DFT results

## intermediate complex in the ligand exchange CrO2Cl2 + BH3 → CrH(O)2Cl + BH2Cl in the gas phase, singlet spin state, old bonds retained alongside the new
PW6B95-D3(BJ)//ωB97X-D3(BJ) results
remark: not checked against measurements
relative enthalpy ΔH at 298 K (isolated reactants taken as zero): -47.7 kJ/mol

## product complex for the gas-phase ligand-exchange reaction SiHCl3 + Al(CH3)3 → SiHCl2CH3 + Al(CH3)2Cl, calculated as a singlet
ωB97M-V//ωB97X-D3(BJ) results
remark: not checked against measurements
relative enthalpy ΔH at 298 K (isolated reactants taken as zero): -130.7 kJ/mol

## gas-phase adduct of ZrF4 with HCOOH preceding protonolysis to Zr(HCOO)F3 and HF, calculated as a singlet
PW6B95-D3(BJ)//ωB97X-D3(BJ) results
remark: not checked against measurements
relative enthalpy ΔH at 298 K (isolated reactants taken as zero): -85.3 kJ/mol

## reactant adduct in the vapor-phase ligand-exchange step RuF5 + AlCl3 → RuClF4 + AlCl2F, 2S + 1 = 4
ωB97M-V//ωB97X-D3(BJ) results
remark: not checked against measurements; spin-contaminated
relative enthalpy ΔH at 298 K (isolated reactants taken as zero): -113.0 kJ/mol

## reactant complex of the gas-phase ligand exchange ZnCl2 + SiH3N(CH3)2 → Zn(N(CH3)2)Cl + SiH3Cl, calculated as a singlet
ωB97M-V//ωB97X-D3(BJ) results
remark: not checked against measurements
relative enthalpy ΔH at 298 K (isolated reactants taken as zero): -89.9 kJ/mol

## an intermediate of the gas-phase addition WO2Cl2 + BH3 → WH(O)(BH2O)Cl2, singlet, with both the old and the new bonds
PW6B95-D3(BJ)//ωB97X-D3(BJ) results
remark: not checked against measurements
relative enthalpy ΔH at 298 K (isolated reactants taken as zero): -101.0 kJ/mol

## the reactant complex of the gas-phase insertion MoH2Cp2 + SiH2 → MoH(SiH3)Cp2, singlet
PBE0-D3(BJ)//ωB97X-D3(BJ) results
remark: not checked against measurements
relative enthalpy ΔH at 298 K (isolated reactants taken as zero): -116.9 kJ/mol

## product complex of the gas-phase ligand exchange MoO2(acac)2 + Si2H6 → MoH(O)2(acac) + CH3C(O)CHC(CH3)OSiH2SiH3, singlet; acac: acetylacetonate
ωB97M-V//ωB97X-D3(BJ) results
remark: not checked against measurements
relative enthalpy ΔH at 298 K (isolated reactants taken as zero): 18.5 kJ/mol

## intermediate of the gas-phase ligand exchange Al(CH3)2Cl + AlCl3 → Al(CH3)Cl2 + Al(CH3)Cl2, singlet spin state, old bonds retained alongside the new
PBE0-D3(BJ)//ωB97X-D3(BJ) results
remark: not checked against measurements
relative enthalpy ΔH at 298 K (isolated reactants taken as zero): -114.1 kJ/mol

## pre-reactive complex of the abstraction NbF5 + CH3 → NbF4 + CH3F in the gas phase, doublet spin state
ωB97M-V//ωB97X-D3(BJ) results
remark: not checked against measurements
relative enthalpy ΔH at 298 K (isolated reactants taken as zero): -21.2 kJ/mol

## the product complex of the gas-phase ligand exchange InF3 + Al(CH3)3 → In(CH3)F2 + Al(CH3)2F, singlet
r²SCAN-D4//ωB97X-D3(BJ) results
remark: not checked against measurements
relative enthalpy ΔH at 298 K (isolated reactants taken as zero): -366.0 kJ/mol

## the product complex of the gas-phase reaction CH3CH2SH + Si(OH)3(Si(OH)3) → SiH(OH)3 + Si(OH)3(SCH2CH3), singlet; second reactant: a molecular model of an oxygen vacancy, which is an Si-Si bond; surface modeled: silica
ωB97M-V//ωB97X-D3(BJ) results
remark: not checked against measurements
relative enthalpy ΔH at 298 K (isolated reactants taken as zero): -127.7 kJ/mol

## reactant complex of the gas-phase abstraction Ir(EtCp)(cod) + CH3 → Ir(cyclo[C(CH2CH2)CHCHCHCH])(cod) + CH4, doublet; cod: 1,5-cyclooctadiene
ωB97M-V//ωB97X-D3(BJ) results
remark: not checked against measurements
relative enthalpy ΔH at 298 K (isolated reactants taken as zero): -2.1 kJ/mol

## gas-phase adduct of IrCl3 with HI preceding protonolysis to IrCl2I and HCl, triplet state
r²SCAN-D4//ωB97X-D3(BJ) results
remark: not checked against measurements; strong spin-orbit coupling is left out
relative enthalpy ΔH at 298 K (isolated reactants taken as zero): -70.8 kJ/mol

## gas-phase adduct of Al(CH3)2Cl with HCOOH preceding protonolysis to Al(HCOO)(CH3)Cl and CH4, calculated as a singlet
r²SCAN-D4//ωB97X-D3(BJ) results
remark: not checked against measurements
relative enthalpy ΔH at 298 K (isolated reactants taken as zero): -118.5 kJ/mol

## product complex of the gas-phase ligand exchange SiH2Cl2 + Al(N(CH3)2)3 → SiHCl2N(CH3)2 + AlH(N(CH3)2)2, calculated as a singlet
PW6B95-D3(BJ)//ωB97X-D3(BJ) results
remark: not checked against measurements
relative enthalpy ΔH at 298 K (isolated reactants taken as zero): -91.5 kJ/mol

## reactant complex of the gas-phase protolysis MoH2Cp2 + HCl → MoH2CpCl + CpH, calculated as a singlet
PBE0-D3(BJ)//ωB97X-D3(BJ) results
remark: not checked against measurements
relative enthalpy ΔH at 298 K (isolated reactants taken as zero): -37.9 kJ/mol

## entrance-channel complex of MoOF4(g) + Si(NH2)(OSiH3)3(g) → Mo(NHSi(OSiH3)3)(OH)F4(g), singlet; second reactant: a molecular model of an amino group on oxide; surface modeled: silicon oxynitride
PW6B95-D3(BJ)//ωB97X-D3(BJ) results
remark: not checked against measurements
relative enthalpy ΔH at 298 K (isolated reactants taken as zero): -60.6 kJ/mol

## intermediate complex in the ligand exchange MoCl4 + AlH3 → MoHCl3 + AlH2Cl in the gas phase, on the triplet surface, with both reactant-side and product-side bonds
PW6B95-D3(BJ)//ωB97X-D3(BJ) results
remark: not checked against measurements
relative enthalpy ΔH at 298 K (isolated reactants taken as zero): -116.2 kJ/mol

## product complex of the gas-phase reaction Hf(N(CH3)2)4 + Si(NH2)4 → Hf(NHSi(NH2)3)(N(CH3)2)3 + HN(CH3)2, singlet; second reactant: a molecular model of an amino group; surface modeled: silicon nitride
PW6B95-D3(BJ)//ωB97X-D3(BJ) results
remark: not checked against measurements
relative enthalpy ΔH at 298 K (isolated reactants taken as zero): -108.6 kJ/mol

## pre-reaction adduct of MoOF4 with Si(NH2)(OSiH3)3 on the gas-phase route to MoO(NHSi(OSiH3)3)F3 + HF, singlet; second reactant: a molecular model of an amino group on oxide; surface modeled: silicon oxynitride
ωB97M-V//ωB97X-D3(BJ) results
remark: not checked against measurements
relative enthalpy ΔH at 298 K (isolated reactants taken as zero): -90.1 kJ/mol

## reactant-side complex on the gas-phase potential energy surface for MoO2Br2 + Si(OH)2(OSiH3)2 → MoO(OSi(OH)(OSiH3)2)(OH)Br2, singlet; second reactant: a molecular model of a geminal silanol; surface modeled: silica
PW6B95-D3(BJ)//ωB97X-D3(BJ) results
remark: not checked against measurements
relative enthalpy ΔH at 298 K (isolated reactants taken as zero): -44.9 kJ/mol

## intermediate complex in the ligand exchange Hf(CH3O)4 + AlH3 → HfH(CH3O)3 + AlH2(CH3O) in the gas phase, singlet spin state, old bonds retained alongside the new
PBE0-D3(BJ)//ωB97X-D3(BJ) results
remark: not checked against measurements
relative enthalpy ΔH at 298 K (isolated reactants taken as zero): -155.4 kJ/mol

## an intermediate of the gas-phase ligand exchange ZrF4 + Al(CH3)2Cl → ZrClF3 + Al(CH3)2F, singlet, with both the old and the new bonds
r²SCAN-D4//ωB97X-D3(BJ) results
remark: not checked against measurements
relative enthalpy ΔH at 298 K (isolated reactants taken as zero): -125.2 kJ/mol